1. reaction RhCp(CO)2* → Rh(CO)2* + (Cp)* on Rh(100): optB88-vdW//rev-vdW-DF2 (remark: the same calculation in rev-vdW-DF2 missed its lab check; an adsorbate's ring lies on the surface, and has nearly left its metal) activation barrier from the adsorbed reactant 0.16 eV